Computed values

## Ti<sub>2</sub>MoGe<sub>2</sub>Si<sub>4</sub> (001) surface [#21], 19.6 Å film
mBEEF results
near-Fermi-level density of states (DOS, window half-width ≈ 0.2 eV): 0.528 states/eV per atom

## Ti<sub>3</sub>Mo<sub>3</sub>Al<sub>2</sub> (10-10) surface [#155], 10.2 Å film
HISS results
near-Fermi-level density of states (DOS, window half-width ≈ 0.2 eV): 0.616 states/eV per atom

## ScSbSe (110) surface [#129], 13.4 Å film
HISS results
remark: doubtful
near-Fermi-level density of states (DOS, window half-width ≈ 0.2 eV): 0.387 states/eV per atom

## TaCu<sub>2</sub>Zn<sub>3</sub> [#123]
r²SCAN results
near-Fermi-level density of states (DOS, window half-width ≈ 0.2 eV): 0.341 states/eV per atom

## RhPt<sub>2</sub>Pd<sub>8</sub> (001) surface [#12], 17.7 Å film
SOGGA results
near-Fermi-level density of states (DOS, window half-width ≈ 0.2 eV): 2.042 states/eV per atom

## V2Pd5 [C2/c], (001) surface, 10.5 Å film
HISS results
near-Fermi-level density of states (DOS, window half-width ≈ 0.2 eV): 0.258 states/eV per atom
spin polarisation near the Fermi level: 1.58 %
largest local magnetic moment (spin contribution): 2.527 Bohr magnetons

## Ni<sub>3</sub>Cu<sub>2</sub>Ga [#65]
GGA-PBEsol results
near-Fermi-level density of states (DOS, window half-width ≈ 0.2 eV): 0.572 states/eV per atom

## Ga<sub>2</sub>Sn<sub>2</sub>Bi (100) surface [#127], 12.8 Å film
HSE results
remark: doubtful
near-Fermi-level density of states (DOS, window half-width ≈ 0.2 eV): 0.334 states/eV per atom

## TiCrAlC (11-20) surface [#187], 7.3 Å film
HSE results
near-Fermi-level density of states (DOS, window half-width ≈ 0.2 eV): 0.262 states/eV per atom
spin polarisation near the Fermi level: -31.44 %
largest local magnetic moment (spin contribution): 2.857 Bohr magnetons

## BaCo<sub>2</sub>Ga<sub>5</sub> (010) surface [#71], 13.7 Å film
GGA-PBEsol results
near-Fermi-level density of states (DOS, window half-width ≈ 0.2 eV): 0.605 states/eV per atom

## Rh5Cu [C2/m], (110) surface, 13.6 Å film
BEEF-vdW results
near-Fermi-level density of states (DOS, window half-width ≈ 0.2 eV): 1.721 states/eV per atom

## Sc<sub>5</sub>BiSe<sub>4</sub> (100) surface [#71], 7.8 Å film
HSEsol results
near-Fermi-level density of states (DOS, window half-width ≈ 0.2 eV): 0.368 states/eV per atom

## Ru2PtAl3 [Cmmm]
r²SCAN results
near-Fermi-level density of states (DOS, window half-width ≈ 0.2 eV): 0.227 states/eV per atom

## Y3PtAu2In3 [P-62m]
r²SCAN results
near-Fermi-level density of states (DOS, window half-width ≈ 0.2 eV): 0.426 states/eV per atom

## CrRh<sub>3</sub> (111) surface [#221], 6.5 Å film
r2SCAN+rVV10 results
near-Fermi-level density of states (DOS, window half-width ≈ 0.2 eV): 1.187 states/eV per atom
spin polarisation near the Fermi level: 20.96 %
largest local magnetic moment (spin contribution): 3.318 Bohr magnetons

## RuCuZn2 [R-3m], (11-20) surface, 13.4 Å film
optPBE-vdW results
near-Fermi-level density of states (DOS, window half-width ≈ 0.2 eV): 0.605 states/eV per atom